Simulation summary

Q: What does DFT-r2SCAN give for cubic Os<sub>2</sub>VGa (Fm-3m)?
A: The cell volume per atom is 13.6 Å3/atom.

Q: What does DFT-r2SCAN give for rhombohedral Ca<sub>3</sub>Cu<sub>2</sub> (R-3)?
A: The cell volume per atom is 27.0 Å3/atom.

Task: estimate the DFT-r2SCAN result for L12 NiAu<sub>3</sub>.
Answer: cell volume per atom 15.8 Å3/atom

Task: estimate the DFT-r2SCAN result for monoclinic Ce<sub>8</sub>Pt<sub>2</sub>ZrO<sub>20</sub> (C2/m).
Answer: cell volume per atom 13.2 Å3/atom

Task: estimate the DFT-r2SCAN result for orthorhombic MgB<sub>2</sub>C<sub>2</sub> (Pbcn).
Answer: cell volume per atom 9.4 Å3/atom

Q: What does DFT-r2SCAN give for cubic TaIrCuGa (F-43m)?
A: The cell volume per atom is 14.6 Å3/atom.

Task: estimate the DFT-r2SCAN result for monoclinic Ca<sub>4</sub>H<sub>5</sub>(NH)(NH<sub>2</sub>) (C2/m).
Answer: cell volume per atom 11.7 Å3/atom

Q: What does r2SCAN+rVV10 give for tetragonal TbBiTe (P4/nmm)?
A: The cell volume per atom is 29.6 Å3/atom.